First-principles data

## beta-Ga2O3, Ti_Ga–O_i center, charge +1, on the Ga site with 6 O at 1.94 to 2.07 Å and the O site with 3 Ga at 1.84 to 1.94 Å, atom: Ga with 5 O at 1.81 to 2.08 Å, 2.1 Å from the defect
PBEsol ΔSCF on r²SCAN geometries results
remark: such values missed their lab check, which had only other elements
Ga 2p core-level shift relative to the same site in the perfect crystal: 0.76 eV
Ga 2p binding energy minus its site-averaged value in the defect-free lattice: 0.82 eV

## rupture of the Si-B bond between SiF3 and BH3 in the monoanionic boron-doped silicon cluster by the OH⁻ anion in water, 1 M etchant, 3 more waters treated explicitly, associative channel
LC-ωPBE-D3(BJ)/SMD//B3LYP-D4 results
remark: this method missed its lab check; the change with temperature is unreliable; continuum solvation is poor at so high a charge
lg(k/s⁻¹) per bond from Eyring theory at 80 °C and c(etchant) = 1 mol/L: -5.7